{"compound": "N₂O* decomposition to N₂* and O* on the (110) face of molybdenum carrying 2.3 acetylacetonate groups per square nanometer", "system": "1.75 nm² cell, acac: acetylacetonate", "method": "RPBE//rev-vdW-DF2", "remark": "the layer rearranges into a higher form than its reference, and a lower one may exist; an adsorbed state may be short-lived; it may split as it lands; the layer has a lower arrangement that the search missed", "forward activation barrier from the adsorbed reactant [eV]": 0.03}